First-principles data

Ga-site Sn near the a-Al2O3/a-InGa3Zn2O8 interface, a-InGa3Zn2O8 side, 2.2 Å from interface 1, site with 4 O nearest neighbors / HISS (remark: one site in one model; shallow levels aren't counted) / equilibrium charge state over the entire bandgap of amorphous InGa3Zn2O8: 1 e